Simulation summary

We ran r2SCAN+rVV10 on monoclinic C14H14Cl2CuN2O [P21, monoclinic] and found that its distance between the nearest hydrogen and oxygen atoms is 0.98 Å, its distance between the nearest hydrogen and carbon atoms is 1.08 Å, its distance between the nearest nitrogen and carbon atoms is 1.33 Å, its NN C–C separation is 1.36 Å, its distance between the nearest copper and oxygen atoms is 1.96 Å and its distance between the nearest hydrogen and chlorine atoms is 2.06 Å.
When monoclinic C14H14Cl2Zr [C2/c, monoclinic] is calculated with r2SCAN+rVV10, the distance between the nearest carbon and hydrogen atoms is 1.08 Å, the NN C–C separation is 1.33 Å and the distance between the nearest zirconium and chlorine atoms is 2.46 Å.